Simulation summary

| compound | space group | case | method | result |
|---|---|---|---|---|
| cubic LaOH | #216 | neutral vacant oxygen site, 24-site supercell, all Δμ = 0 relative to the elemental phases | r2SCAN+rVV10 | ΔEf 6.80 eV |
| tetragonal ZrTiSn | #129 | substitutional tantalum impurity at the zirconium site, 1/8 substitution | r²SCAN | DOS within ~0.4 eV of EF 0.860 states/eV per atom |